Calculated properties

When alpha-PbO2-type germanium dioxide [Pbcn, #60] is calculated with GGA-PBE (remark: doubtful), the energy relative to the P3221 structure is 4.87 meV/atom. When rhombohedral selenium [R-3, #148] is calculated with DFT-LDA (remark: doubtful: it includes the strain energy of another functional's geometry), the energy relative to the P3221 structure is 43.43 meV/atom. When cinnabar mercury telluride is calculated with PBE+D3(BJ) (remark: doubtful: it includes the strain energy of another functional's geometry), the energy relative to the P3221 structure is -0.49 meV/atom. We ran HSE06 hybrid DFT on high quartz (silica) (remark: doubtful: it includes the strain energy of another functional's geometry) and found that its energy relative to the P3221 structure is -0.24 meV/atom. We ran r2SCAN meta-GGA on AlBiO4 [I-4] (remark: doubtful: it includes the strain energy of another functional's geometry) and found that its energy relative to the P3221 structure is 34.16 meV/atom. We ran GGA-PBEsol on α-cristobalite aluminum phosphate and found that its energy relative to the P3221 structure is -1.10 meV/atom. We ran r2SCAN meta-GGA on hexagonal cadmium selenide [P6<sub>3</sub>/mmc, #194] and found that its energy relative to the P3221 structure is 7.67 meV/atom.